MACE-MPA-0+D3(BJ) (machine-learned potential) run on orthorhombic PbSbO2I (Cmcm, No. 63) finished: bulk modulus = 48 GPa
HSE06 hybrid DFT run on tetragonal MgSc2Hf (P4/mmm, No. 123) finished: lowest optical phonon at the zone centre (negative if imaginary) = 139.1 cm⁻¹